DFT results

compound; space group; case; theory; result
trigonal SnGeC6; P3m1; -; DFT-LDA; density of states within about 0.2 eV of the Fermi level 0.139 states/eV per atom
tetragonal La3AuGa2; P4/mmm; (001)-plane biaxial strain: -2.25%, cell clamped out of plane; r²SCAN; "density of states within about 0.2 eV of the Fermi level 0.817 states/eV per atom; energy relative to the unstrained cell 10.74 meV/atom; mean in-plane stress, positive in tension -2.955 GPa"